DFT results

Crystal & Symmetry & Method & Computed min. direct gap [eV] & Computed E$_g$ (with SOC) [eV] & Computed SOC-corrected minimum direct gap [eV] \\
\hline
monoclinic Ba$_2$AuP$_2$ & C2/m, No. 12 & HSE06 & 0.20 & 0.32 & 0.37 \\